Crystal; Symmetry; Functional; VRH shear modulus G [GPa]; VRH-averaged elastic modulus E [GPa]; Elastic constant C11 [GPa]; Elastic constant C12 [GPa]; Elastic constant C13 [GPa]; Elastic constant C33 [GPa]
Mn2NiAl3; P4/mmm; MACE-MPA-0 (machine-learned potential); 74.74; 189.9; 239.8; 77.57; 115.4; 156.3